## ordered Cd$_{0.5}$Mg$_{0.5}$O [P6$_{3}$/mmc, hexagonal]
MS2 results
E$_{form}$: -1.26 eV atom⁻¹

## YNiGa [P6$_{3}$/mmc, hexagonal]
PBEsol results
E$_{form}$: -0.63 eV atom⁻¹

## Mo5WH6 [P-62m]
r2SCAN results
E$_{form}$: 0.04 eV atom⁻¹

## SrMgAl$_{3}$ [I$\bar{4}$m2, tetragonal]
BEEF-vdW results
E$_{form}$: -0.19 eV atom⁻¹

## Ag3SO4F [P-43m]
BLYP results
E$_{form}$: -0.86 eV atom⁻¹

## Hf$_{3}$Se$_{5}$Te [P3m1, trigonal]
BEEF-vdW results
E$_{form}$: -1.23 eV atom⁻¹

## In$_{2}$AlAs$_{2}$Sb [Imm2, orthorhombic]
PBEsol results
E$_{form}$: -0.18 eV atom⁻¹

## MoSi2-type HfPd$_{2}$
r2SCAN results
E$_{form}$: -0.82 eV atom⁻¹

## Mg$_{2}$AuAg [I$\bar{4}$m2, tetragonal]
LAK results
E$_{form}$: -0.28 eV atom⁻¹

## K3NaCu2As2 [Pm]
r2SCAN+D3(BJ) results
E$_{form}$: -0.44 eV atom⁻¹

## In3AsSb2 [I-4m2]
r2SCAN results
E$_{form}$: -0.27 eV atom⁻¹

## CuZn$_{2}$Al [I$\bar{4}$m2, tetragonal]
r2SCAN+SOC results
E$_{form}$: -0.03 eV atom⁻¹

## Sc2AsTe [R-3m]
LDA results
E$_{form}$: -1.40 eV atom⁻¹

## CoAuP [P4/nmm, tetragonal]
PBEsol results
E$_{form}$: -0.20 eV atom⁻¹

## Mn$_{4}$Fe$_{2}$AlPb [I4/mmm, tetragonal]
HSE06 results
remark: doubtful
E$_{form}$: 0.07 eV atom⁻¹

## Sr$_{2}$ThCu$_{2}$S$_{5}$ [C2/m, monoclinic]
SG4 results
E$_{form}$: -1.51 eV atom⁻¹

## MgBeSnPbP2As2 [P1]
LDA results
remark: doubtful: it includes the strain energy of another functional's geometry
E$_{form}$: -0.14 eV atom⁻¹

## SnSi2Ge4C [Pm]
LDA results
remark: doubtful: it includes the strain energy of another functional's geometry
E$_{form}$: 0.33 eV atom⁻¹

## Ir$_{2}$PtZn$_{4}$ [Cmmm, orthorhombic]
r2SCAN-L results
remark: doubtful: it includes the strain energy of another functional's geometry
E$_{form}$: -0.31 eV atom⁻¹

## Cs$_{2}$Ag$_{2}$TiS$_{4}$ [C222, orthorhombic]
rVV10 results
E$_{form}$: -1.13 eV atom⁻¹

## LaMnCo$_{2}$ [R$\bar{3}$m, rhombohedral]
HSE06 results
remark: doubtful: it relaxed to a cell whose proportions differ from the given one's by over 8%
E$_{form}$: -0.04 eV atom⁻¹

## NbP$_{2}$ [C2/m, monoclinic]
r2SCAN+SOC results
E$_{form}$: -0.77 eV atom⁻¹

## Cd$_{6}$MgTe$_{7}$ [R3m, rhombohedral]
SOGGA11 results
E$_{form}$: -0.60 eV atom⁻¹

## titanite-type CaGe2O5 [C2/c]
SevenNet-l3i5 (machine-learned potential) results
E$_{form}$: -2.07 eV atom⁻¹